Computed values

tetragonal RuRh5Pd2 (I4/mmm, #139), neutral ruthenium vacancy defect, calculated in a cell of 32 atoms by DFT (LDA) -> DOS within ~0.4 eV of EF 1.372 states/eV per atom
trigonal Ga3PSb2 (P3m1, #156) by LAK -> DOS within ~0.4 eV of EF 0.035 states/eV per atom
monoclinic Co2Pt3Ni4 (C2/m, #12) by DFT (LDA) -> DOS within ~0.4 eV of EF 1.364 states/eV per atom, electron spin polarization in an energy window around EF -46.70 %, maximum atom-resolved spin moment 1.770 μB
monoclinic MnCo2Ni2Pt3 (Cm, #8) by WC -> DOS within ~0.4 eV of EF 1.095 states/eV per atom, electron spin polarization in an energy window around EF -49.96 %, maximum atom-resolved spin moment 3.656 μB
hexagonal FePd3 (P6_3/mmc, #194), ruthenium dopant on an iron site, 1-in-6 replacement by r2SCAN-L -> DOS within ~0.4 eV of EF 0.869 states/eV per atom, electron spin polarization in an energy window around EF -45.16 %, total spin moment per cell 24.26 μB, maximum atom-resolved spin moment 3.338 μB
cubic CoPt3 (Pm-3m, #221), titanium dopant on a platinum site, 1-in-24 replacement by HSE12s -> DOS within ~0.4 eV of EF 0.487 states/eV per atom, electron spin polarization in an energy window around EF -12.21 %, maximum atom-resolved spin moment 2.675 μB
hexagonal La2PdAgGe2 (P-6m2, #187), gold dopant on a silver site, x_Au = 25% by r2SCAN+SOC (remark: doubtful) -> DOS within ~0.4 eV of EF 0.556 states/eV per atom
monoclinic Nb2V2C3 (C2/m, #12) by TASK -> DOS within ~0.4 eV of EF 0.465 states/eV per atom
cubic Ba2TiTaO6 (Fm-3m, #225), molybdenum dopant on a tantalum site, 1-in-4 replacement by DFT-PBEsol (remark: doubtful: the cell isn't fully relaxed) -> DOS within ~0.4 eV of EF 0.235 states/eV per atom, total spin moment per cell 0.000 μB, maximum atom-resolved spin moment 0.000 μB
tetragonal VMoPt12Pd2 (I4/mmm, #139) by DFT-HSE06 -> DOS within ~0.4 eV of EF 0.733 states/eV per atom, max. Γ phonon freq. (computed cell) 205.4 1/cm, ΔH_mix relative to VPt6Pd (P4/mmm) and MoPt6Pd (P4/mmm) 0.149 meV/atom
cubic WMnRu2 (Fm-3m, #225) by vdW-DF2 -> DOS within ~0.4 eV of EF 0.676 states/eV per atom, electron spin polarization in an energy window around EF 11.58 %, maximum atom-resolved spin moment 3.353 μB
HfTi3Cr3N7 (I4mm), O substituting for N (site 6 of 7), 7.14% O by MGGAC (remark: not the ground state) -> DOS within ~0.4 eV of EF 0.346 states/eV per atom, electron spin polarization in an energy window around EF 6.03 %, total spin moment per cell 16.57 μB, maximum atom-resolved spin moment 2.980 μB
rhombohedral Sc4SeS2 (R-3m, #166) by DFT-HSE06 -> DOS within ~0.4 eV of EF 0.451 states/eV per atom
cubic Pd2CuSn (Fm-3m, #225) by WC -> DOS within ~0.4 eV of EF 0.411 states/eV per atom
hexagonal MgHf4InN2 (P-6m2, #187) by DFT-PBEsol -> DOS within ~0.4 eV of EF 0.431 states/eV per atom
Ta3V2C5 (C2/m) by DFT-r2SCAN -> DOS within ~0.4 eV of EF 0.352 states/eV per atom